DFT results

Task: estimate the r2SCAN+rVV10 result for ZnWO4 (010) deposited on CoF2 (100).
Answer: work of separation W_sep 0.502 J/m², shortest nearest-neighbor distance across the interface 2.10 Å and interface dipole (ID) -0.425 eV